Computed values

Q: What does MACE-MPA-0 (machine-learned potential) give for P substituting for Se (site 2 of 3) in TiMoSe3Te (P3m1) (1 in 12) (remark: doubtful: it includes the strain energy of another functional's geometry)?
A: The substitution energy is 1.0 eV.

Task: estimate the LDA result for the point defect S_O in infinite-layer CaCuO2 (1 in 16) (remark: doubtful: it includes the strain energy of another functional's geometry).
Answer: substitution energy 3.3 eV

Task: estimate the LDA result for the point defect Sc_Ga (site 2 of 2) in γ-gallium selenide (R3m, rhombohedral) (1 in 14) (remark: doubtful: it includes the strain energy of another functional's geometry).
Answer: substitution energy -0.8 eV

Task: estimate the PBEsol result for the point defect Sb_Sn in intermetallic NpIrSn (P-62m, hexagonal) (1 in 9).
Answer: substitution energy 0.0 eV

Task: estimate the r2SCAN result for Ni substituting for Pd (14-fold site) in MgYPd5P2 (P4/mmm) (1 in 20).
Answer: substitution energy 1.0 eV

Q: What does HSE06 give for the point defect Si_Ge in YGeS (I4/mmm, tetragonal) (1 in 10) (remark: doubtful: it includes the strain energy of another functional's geometry)?
A: The substitution energy is 0.2 eV.

Q: What does SevenNet-0 (machine-learned potential) give for the point defect O_S in Ca2SCl2 (R-3m, rhombohedral) (1 in 7) (remark: doubtful: it includes the strain energy of another functional's geometry)?
A: The substitution energy is -0.8 eV.

Q: What does HSE06 give for Al substituting for Si in MgPtSi (Pnma) (1 in 16)?
A: The substitution energy is -0.5 eV.

Task: estimate the r2SCAN+rVV10 result for Co substituting for Ge in chalcopyrite ZnGeP2 (I-42d) (1 in 8).
Answer: substitution energy 1.3 eV

Task: estimate the optB88-vdW result for the point defect Fe_Si in wurtzite-derived zinc silicon nitride (1 in 8) (remark: doubtful: it includes the strain energy of another functional's geometry).
Answer: substitution energy 4.6 eV

Task: estimate the MACE-MPA-0 (machine-learned potential) result for Zn substituting for In (site 1 of 2) in In2Al5As7 (R3m) (1 in 6).
Answer: substitution energy 0.0 eV

Task: estimate the r2SCAN+D3(BJ) result for the point defect Nb_Ru in Ru2B3 (ruthenium boride) (P6_3/mmc, hexagonal) (1 in 16).
Answer: substitution energy 0.4 eV

Task: estimate the HSE06 result for the point defect Hg_In in intermetallic Ag5InSn (C2/c, monoclinic) (1 in 4).
Answer: substitution energy 0.2 eV

Q: What does PET-OMat-S (machine-learned potential) give for P substituting for N (site 3 of 6) in ZrTiN2 (P4mm) (1 in 24)?
A: The substitution energy is 4.0 eV.

Q: What does r2SCAN give for the point defect Ga_Al (6-fold site) in intermetallic Ti6Al7 (R-3m, rhombohedral) (1 in 28)?
A: The substitution energy is 0.0 eV.

Task: estimate the SevenNet-0 (machine-learned potential) result for the point defect Zn_Pt (site 2 of 2) in intermetallic FePt3 (P4/mmm, tetragonal) (1 in 24).
Answer: substitution energy -0.8 eV

Q: What does HSE06 give for the point defect Al_Zn in intermetallic ScHf2Rh4Zn (R-3m, rhombohedral) (1 in 4)?
A: The substitution energy is -0.6 eV.

Q: What does MACE-MPA-0 (machine-learned potential) give for the point defect Ag_Pd (next to 2 Mg, 4 Mn and 6 Pd) in intermetallic MgMn2Pd5 (C2/m, monoclinic) (1 in 20)?
A: The substitution energy is 0.6 eV.

Q: What does HSE06 give for the point defect Ga_Ge in BaPd3Ge (barium palladium germanide) (Imma, orthorhombic) (1 in 6)?
A: The substitution energy is 0.0 eV.

Task: estimate the optB88-vdW result for the point defect Ta_V (site 1 of 2) in SrNb2V2O11 (strontium niobium vanadium oxide) (Cm, monoclinic) (1 in 4) (remark: doubtful: it includes the strain energy of another functional's geometry).
Answer: substitution energy -0.8 eV

Q: What does PBEsol give for the point defect Rb_Ba in tetragonal barium titanate (P4mm, tetragonal) (1 in 8) (remark: doubtful: two programs disagree under PBEsol)?
A: The substitution energy is 4.8 eV.

Task: estimate the PET-MAD-S 1.6 (machine-learned potential) result for the point defect Au_Ag (site 1 of 7) in intermetallic NiAg11Sn4 (Pmm2, orthorhombic) (1 in 22).
Answer: substitution energy -0.2 eV

Task: estimate the MACE-MPA-0 (machine-learned potential) result for Hf substituting for Ba (20-fold site) in BaPt3 (C2/m) (1 in 9).
Answer: substitution energy 1.0 eV

Q: What does MACE-MPA-0 (machine-learned potential) give for Ni substituting for Ir (site 2 of 3) in MgLa2Ir4Si3 (C222) (1 in 12)?
A: The substitution energy is 0.9 eV.